{"formula": "hafnium interstitial in amorphous InGaZnO₄", "case": "charge state q = +4, arithmetic mean over cells", "xc": "PBEsol on r2SCAN geometries", "remark": "not checked against measurements; a learned potential made the glass; a lower path may be missing", "activation barrier for moving 10 Å from the ground-state site [eV]": 4.16}
{"formula": "an extra Ru atom in amorphous ZrSiO4", "case": "charge +1, mean over cells", "xc": "r2SCAN", "remark": "not checked against measurements; a learned potential made the glass; an electronic state is unsure", "activation barrier for moving 10 Å from the ground-state site [eV]": 1.66}
{"formula": "molybdenum interstitial in amorphous GeO₂", "case": "charge state q = 0, arithmetic mean over cells", "xc": "DD-PBE0 on r2SCAN geometries", "remark": "not checked against measurements; a learned potential made the glass; a saddle is unconfirmed; a lower path may be missing", "activation barrier for moving 10 Å from the ground-state site [eV]": 4.72}
{"formula": "an extra Ge atom in amorphous sp²-bonded BN", "case": "charge 0, mean over cells", "xc": "r2SCAN+rVV10 on r2SCAN geometries", "remark": "not checked against measurements; the glass is a bond-switching model; the guest binds to a flaw of the glass in some cells; a lower path may be missing; the glass settles at the lowest site, which raises the barrier; may be too low, as a lower state was found", "activation barrier for moving 10 Å from the ground-state site [eV]": 3.80}
{"formula": "germanium interstitial in amorphous ZrO₂", "case": "charge state q = +4, arithmetic mean over cells", "xc": "HSE06 on r2SCAN geometries", "remark": "not checked against measurements; a learned potential made the glass; a lower path may be missing; a saddle is unconfirmed", "activation barrier for moving 10 Å from the ground-state site [eV]": 4.14}
{"formula": "iridium interstitial in amorphous Ga₂O₃", "case": "charge state q = +2, arithmetic mean over cells", "xc": "DD-PBE0 on r2SCAN geometries", "remark": "not checked against measurements; a learned potential made the glass; charge or spin leaves the guest in some cells; an electronic state is unsure; a lower path may be missing; the glass settles at the lowest site, which raises the barrier", "activation barrier for moving 10 Å from the ground-state site [eV]": 4.16}
{"formula": "an extra Pt atom in amorphous InGaZnO4", "case": "charge +2, mean over cells", "xc": "r2SCAN", "remark": "not checked against measurements; a learned potential made the glass", "activation barrier for moving 10 Å from the ground-state site [eV]": 3.25}
{"formula": "extra lanthanum atom in amorphous SiO₂ with an OH content of one group per six Si atoms", "case": "charge state q = +1, arithmetic mean over cells", "xc": "PBEsol on r2SCAN geometries", "remark": "not checked against measurements; the glass is a bond-switching model; charge or spin leaves the guest in some cells; a saddle is unconfirmed; a lower path may be missing", "activation barrier for moving 10 Å from the ground-state site [eV]": 4.31}